Simulation summary

With transition-state theory on r2SCAN+rVV10, we obtain for the reaction [C7H17NO2Si]H* + Ru(EtCp)2 → [C7H17NO2Si]Ru(EtCp)* + EtCpH (Ru(EtCp)2 = bis(ethylcyclopentadienyl)ruthenium) at a full inhibitor layer of (3-aminopropyl)triethoxysilane (bound by APTES + H* → SiC7H18NO2* + C2H6O; 1.4 per nm²), less one molecule per cell, on a-SiO2 (4.1 OH/nm²) (1.45 nm² cell, gas at 10 Pa) (remark: not checked against measurements; an unconfirmed saddle; one patch of a glass that a learned potential made; other bonds change too; the product can fall back, so it assumes a further step that takes 1 s; the separated products may be too high; the slab has a lower form; with estimated vibrations) a lg(r_net / s⁻¹) per site, competing pathways excluded, T = 150 °C of -25.6, a lg(r_net / s⁻¹) per site, competing pathways excluded, T = 250 °C of -22.3 and a lg(r_net / s⁻¹) per site, competing pathways excluded, T = 350 °C of -19.9.